Computed values

## tetragonal zirconium dioxide
G0W0 from r²SCAN results
hole Fermi-surface complexity factor from one-shot GW: 12.6
hole mass m$_{h}$ at the G_0W_0 level (min. over directions): 0.98 m0
hole mass m$_{h}$ at the G_0W_0 level (max. over directions): 3.20 m0
assured hole complexity factor (G0W0): 3.2
assured hole DOS mass m$_{dh}$ from single-shot GW: 3.73 m0

## ScAgS$_{2}$ (R$\bar{3}$m)
G0W0 from r²SCAN results
hole Fermi-surface complexity factor from one-shot GW: 2.3
hole mass m$_{h}$ at the G_0W_0 level (min. over directions): 0.60 m0
hole mass m$_{h}$ at the G_0W_0 level (max. over directions): 0.61 m0
assured hole complexity factor (G0W0): 1.4
assured hole DOS mass m$_{dh}$ from single-shot GW: 0.69 m0